crystal  case  functional  remark  transition level above valence band of monoclinic HfO2 (+2/0) [eV]
interstitial O near the interface of monoclinic HfO2(001) on amorphous SiO2  6.3 Å into the monoclinic HfO2 from interface 1, bonded to 3 Hf + 1 O at charge +2, bonded to 3 Hf at charge -2  HISS  one site in one model; the same calculation in HSE06 missed its lab check  1.99